DFT results

CrNbF6 [R-3] by r²SCAN+rVV10 => ρ_calc 4.25 g/cm3, E_compound − E_competing phases 61 meV per atom, E_coh per atom 5.05 eV per atom
Mg8Rh2Pt3Sn3 [#221] by r2SCAN => ρ_calc 7.97 g/cm3, E_coh per atom 3.68 eV per atom, total DOS at the Fermi energy 0.364 per eV per atom